{"compound": "orthorhombic palladium ditelluride", "space_group": "Pnma, #62", "system": "neutral point defect C_i, tellurium-rich, 24 atoms/cell", "method": "MACE-MPA-0 (machine-learned potential)", "formation energy E_f [eV]": 3.11}
{"compound": "tetragonal MgSc2Hf", "space_group": "P4/mmm, #123", "system": "neutral point defect Hf_Mg, pure-element reservoirs, 48-atom supercell", "method": "HSE06", "remark": "doubtful: it includes the strain energy of another functional's geometry", "formation energy E_f [eV]": 1.53}